{"compound": "AlB2-type NbB2", "space_group": "P6/mmm", "system": "at 4 GPa", "method": "rev-vdW-DF2", "density of states within about 0.2 eV of the Fermi level [states/eV per atom]": 0.339, "mean Fermi velocity [10⁵ m/s]": 8.280}